DFT results

Calculations on hexagonal PbH6C2P2O6 (P6_3) with r2SCAN+rVV10 yield a formation energy of -1.09 eV/atom.